Compound & Symmetry & Theory & C$_{abs}$/V of a small sphere in water (400–700 nm) [μm²/μm³] & C$_{abs}$/V of a small sphere in water (700–1350 nm) [μm²/μm³] \\
\hline
GaMn$_{2}$C & R3m & r²SCAN & 12 & 4.2 \\